{"compound": "orthorhombic Ag4AlBa2Ga3", "space_group": "C222", "system": "In-on-Ag substitution (In_Ag) (site 1 of 3), 1 in 12", "method": "MS-PBEl", "density of states within about 0.4 eV of the Fermi level [states/eV per atom]": 0.530}
{"compound": "orthorhombic BaCoGd2O5", "space_group": "Immm", "method": "PBEsol", "density of states within about 0.4 eV of the Fermi level [states/eV per atom]": 0.194, "spin polarisation near the Fermi level [%]": -39.27, "largest spin moment on one atom [μB]": 6.839}
{"compound": "orthorhombic AlCo5MoTa", "space_group": "Amm2", "method": "BEEF-vdW", "remark": "doubtful: the cells may be in different spin or electronic states, so their differences needn't come from the stated change", "density of states within about 0.4 eV of the Fermi level [states/eV per atom]": 0.875}
{"compound": "tetragonal AgCoRu6", "space_group": "P4/mmm", "system": "Au-on-Ag substitution (Au_Ag), 1 in 4", "method": "HSE06", "density of states within about 0.4 eV of the Fermi level [states/eV per atom]": 0.835}
{"compound": "cubic Mg6NSi2", "space_group": "Fm-3m", "system": "Cd-on-Mg substitution (Cd_Mg), 1 in 48", "method": "optPBE-vdW", "density of states within about 0.4 eV of the Fermi level [states/eV per atom]": 0.349}
{"compound": "monoclinic IrPt20Rh15", "space_group": "Cm", "method": "WC", "density of states within about 0.4 eV of the Fermi level [states/eV per atom]": 1.571}
{"compound": "Ru2Ir2Co5Pt", "space_group": "C2/m", "method": "TM", "density of states within about 0.4 eV of the Fermi level [states/eV per atom]": 1.283, "spin polarisation near the Fermi level [%]": -18.26, "largest spin moment on one atom [μB]": 1.703}
{"compound": "orthorhombic AsLaPd", "space_group": "Cmcm", "method": "vdW-DF", "remark": "doubtful: the average over energy may be far from the value at the Fermi level itself, and can even change the other way", "density of states within about 0.4 eV of the Fermi level [states/eV per atom]": 0.481}
{"compound": "orthorhombic AuCu4HgS8Sb2", "space_group": "Amm2", "method": "PBEsol", "density of states within about 0.4 eV of the Fermi level [states/eV per atom]": 0.349, "energy of mixing from AuCu2SbS4 and HgCu2SbS4 in the I-42m structure [meV/atom]": 2.490}
{"compound": "rhombohedral CoHf2NiSi2", "space_group": "R3m", "system": "neutral Co vacancy defect (Vac_Co), 24-atom cell", "method": "PBEsol", "density of states within about 0.4 eV of the Fermi level [states/eV per atom]": 0.756, "net spin moment of the cell [μB]": 0.000, "largest spin moment on one atom [μB]": 0.000}
{"compound": "tetragonal Cu4FeS4", "space_group": "I-42m", "system": "Co-on-Fe substitution (Co_Fe), 1 in 4", "method": "PBEsol", "density of states within about 0.4 eV of the Fermi level [states/eV per atom]": 0.502, "spin polarisation near the Fermi level [%]": 11.07, "net spin moment of the cell [μB]": 15.08, "largest spin moment on one atom [μB]": 2.913}
{"compound": "triclinic C7HfNb2Ta4", "space_group": "P-1", "system": "neutral Hf on the Nb site (Hf_Nb), 28-atom cell", "method": "r2SCAN", "density of states within about 0.4 eV of the Fermi level [states/eV per atom]": 0.277}
{"compound": "Hf2TaS4Se2", "space_group": "P-1", "system": "Sb substituting for Se, 1 in 8", "method": "r²SCAN+D3(BJ)", "density of states within about 0.4 eV of the Fermi level [states/eV per atom]": 0.255}
{"compound": "cubic Be3CuS4", "space_group": "P-43m", "method": "LAK", "density of states within about 0.4 eV of the Fermi level [states/eV per atom]": 0.542}
{"compound": "hexagonal Al9BaFe2", "space_group": "P6/mmm", "system": "neutral interstitial B (B_i), 24-atom cell", "method": "LDA", "density of states within about 0.4 eV of the Fermi level [states/eV per atom]": 0.364}
{"compound": "hexagonal CaIn2Pt4Y", "space_group": "P-6m2", "method": "r²SCAN+SOC", "density of states within about 0.4 eV of the Fermi level [states/eV per atom]": 0.426}
{"compound": "orthorhombic Pt3Si", "system": "Al-on-Si substitution (Al_Si), 1 in 8", "method": "HSE06", "density of states within about 0.4 eV of the Fermi level [states/eV per atom]": 0.215}
{"compound": "tetragonal SbTaTi2", "space_group": "P4_2/mmc", "method": "rev-vdW-DF2", "density of states within about 0.4 eV of the Fermi level [states/eV per atom]": 1.291}
{"compound": "3R-LiS2Ti", "space_group": "R-3m", "system": "neutral Li on the Ti site (Li_Ti), 52-atom cell", "method": "r2SCAN", "density of states within about 0.4 eV of the Fermi level [states/eV per atom]": 0.445}
{"compound": "rhombohedral AgCo4MnSeTe7", "space_group": "R3m", "method": "r2SCAN", "density of states within about 0.4 eV of the Fermi level [states/eV per atom]": 0.293, "spin polarisation near the Fermi level [%]": 22.04, "largest spin moment on one atom [μB]": 4.003, "energy of mixing from AgCo4MnSe8 and AgCo4MnTe8 in the F-43m structure [meV/atom]": 12.31}
{"compound": "A15 AuV3", "system": "La-on-vanadium substitution (La_V), 1 in 24", "method": "HSE06", "density of states within about 0.4 eV of the Fermi level [states/eV per atom]": 0.760}
{"compound": "orthorhombic As2GaIn3N2", "space_group": "Cmm2", "system": "neutral As on the N site (As_N), 32-atom cell", "method": "LDA", "density of states within about 0.4 eV of the Fermi level [states/eV per atom]": 0.150}
{"compound": "Au3GaAl2", "space_group": "P21/m", "system": "neutral Al interstitial, 24-atom cell", "method": "rMS-RPBEl", "density of states within about 0.4 eV of the Fermi level [states/eV per atom]": 0.231}
{"compound": "CaSr3Pd", "space_group": "Fmm2", "method": "r2SCAN", "density of states within about 0.4 eV of the Fermi level [states/eV per atom]": 0.681}
{"compound": "tetragonal Ag3Pd4Te", "space_group": "I4/mmm", "system": "neutral Ag on the Te site (Ag_Te), 32-atom cell", "method": "r²SCAN+SOC", "density of states within about 0.4 eV of the Fermi level [states/eV per atom]": 0.353}
{"compound": "cubic AlFe", "space_group": "Pm-3m", "system": "Mo-on-Fe substitution (Mo_Fe), 1 in 16", "method": "PBEsol", "density of states within about 0.4 eV of the Fermi level [states/eV per atom]": 1.198, "spin polarisation near the Fermi level [%]": -49.67, "net spin moment of the cell [μB]": 11.71, "largest spin moment on one atom [μB]": 1.027}
{"compound": "Ta4FeP", "space_group": "P4/mcc", "method": "HSE12", "density of states within about 0.4 eV of the Fermi level [states/eV per atom]": 0.468}
{"compound": "AlB2-type VB2", "space_group": "P6/mmm", "system": "Ni substituting for V, 1 in 8", "method": "LAK", "density of states within about 0.4 eV of the Fermi level [states/eV per atom]": 0.367}
{"compound": "orthorhombic Ga2SbZr5", "space_group": "Fmmm", "system": "Ge-on-Sb substitution (Ge_Sb), 1 in 4", "method": "HSE06", "density of states within about 0.4 eV of the Fermi level [states/eV per atom]": 0.835}
{"compound": "rhombohedral La2Ni3Ru", "space_group": "R-3m", "system": "Ca-on-La substitution (Ca_La), 1 in 8", "method": "r²SCAN-L", "density of states within about 0.4 eV of the Fermi level [states/eV per atom]": 0.822}
{"compound": "trigonal BCaPt3", "space_group": "P-31m", "system": "neutral native B interstitial (B_i), 30-atom cell", "method": "HSE06", "density of states within about 0.4 eV of the Fermi level [states/eV per atom]": 0.269}
{"compound": "tetragonal Ge3Ir4SiY2", "space_group": "P-4m2", "system": "neutral Ir vacancy defect (Vac_Ir) (site 1 of 3), 30-atom cell", "method": "r2SCAN", "density of states within about 0.4 eV of the Fermi level [states/eV per atom]": 0.473}